{"formula": "cubic Nb3V", "sg": "Fm-3m", "case": "Va_Nb^× center (next to 4 Nb and 4 V), 32-atom cell", "xc": "TM", "D(E) averaged from about 0.4 eV below to about 0.4 eV above EF [states/eV per atom]": 1.421}
{"formula": "tetragonal BaMn2Ge2", "sg": "I4/mmm", "case": "K_Ba center, 1 in 5", "xc": "DFT (PBEsol)", "D(E) averaged from about 0.4 eV below to about 0.4 eV above EF [states/eV per atom]": 0.599, "spin polarization near the Fermi level [%]": -38.19, "M_tot per cell [μB]": 21.72, "maximum site-projected spin moment [μB]": 2.310}
{"formula": "tetragonal HfNi2B2", "sg": "I4/mmm", "case": "Ti_Hf center, 1 in 5", "xc": "r2SCAN+SOC", "D(E) averaged from about 0.4 eV below to about 0.4 eV above EF [states/eV per atom]": 0.518}
{"formula": "In4Al2N5As", "sg": "Cm", "case": "neutral N vacancy (next to 1 Al), 36-atom cell", "xc": "optB88-vdW", "D(E) averaged from about 0.4 eV below to about 0.4 eV above EF [states/eV per atom]": 0.143}
{"formula": "orthorhombic Mg5YPt", "sg": "Cmcm", "case": "Cu_Mg center (10-fold site), 1 in 30", "xc": "HSE06 hybrid DFT", "D(E) averaged from about 0.4 eV below to about 0.4 eV above EF [states/eV per atom]": 0.394}
{"formula": "tetragonal SrPdSi3", "sg": "I4mm", "xc": "r2SCAN-L", "D(E) averaged from about 0.4 eV below to about 0.4 eV above EF [states/eV per atom]": 0.332}
{"formula": "tetragonal AuCuAg2", "sg": "P4/mmm", "xc": "WC", "D(E) averaged from about 0.4 eV below to about 0.4 eV above EF [states/eV per atom]": 0.282}
{"formula": "trigonal Ta5VCN5", "sg": "P3m1", "case": "Va_C^× center, 48-atom cell", "xc": "r2SCAN meta-GGA", "D(E) averaged from about 0.4 eV below to about 0.4 eV above EF [states/eV per atom]": 0.227}
{"formula": "monoclinic Sc4Au2HgAl", "sg": "C2/m", "xc": "DFT (PBEsol)", "D(E) averaged from about 0.4 eV below to about 0.4 eV above EF [states/eV per atom]": 0.817}
{"formula": "Sr2Zn7In", "sg": "P-4m2", "case": "neutral Zn vacancy (site 1 of 5), 30-atom cell", "xc": "r2SCAN meta-GGA", "D(E) averaged from about 0.4 eV below to about 0.4 eV above EF [states/eV per atom]": 0.461}
{"formula": "Cu3Au-type Ni3In", "xc": "r2SCAN+rVV10", "D(E) averaged from about 0.4 eV below to about 0.4 eV above EF [states/eV per atom]": 0.734, "spin polarization near the Fermi level [%]": -53.22, "maximum site-projected spin moment [μB]": 0.354}
{"formula": "MAX-phase Ta2GaC", "case": "Bi_Ta center, 1 in 16", "xc": "r2SCAN meta-GGA", "D(E) averaged from about 0.4 eV below to about 0.4 eV above EF [states/eV per atom]": 0.343}
{"formula": "monoclinic CoRhNi6Cu6", "sg": "Pm", "xc": "DFT (PBEsol)", "D(E) averaged from about 0.4 eV below to about 0.4 eV above EF [states/eV per atom]": 1.018, "spin polarization near the Fermi level [%]": -47.40, "maximum site-projected spin moment [μB]": 1.521, "enthalpy of mixing ΔH_mix from the R3m end members CoNi3Cu3 and RhNi3Cu3 [meV atom⁻¹]": -5.937}
{"formula": "hexagonal MgNi", "sg": "P63/mmc", "case": "C_i^× center, 36-atom cell", "xc": "TASK", "D(E) averaged from about 0.4 eV below to about 0.4 eV above EF [states/eV per atom]": 0.557}
{"formula": "monoclinic Nb11ReAl4", "sg": "Cc", "case": "far pair", "xc": "r2SCAN meta-GGA", "D(E) averaged from about 0.4 eV below to about 0.4 eV above EF [states/eV per atom]": 1.048}
{"formula": "tetragonal PtNiCu2", "sg": "I4/mmm", "case": "Fe_Ni center, 1 in 8", "xc": "r2SCAN meta-GGA", "remark": "doubtful", "D(E) averaged from about 0.4 eV below to about 0.4 eV above EF [states/eV per atom]": 0.975, "spin polarization near the Fermi level [%]": -21.73, "M_tot per cell [μB]": 5.493, "maximum site-projected spin moment [μB]": 3.425}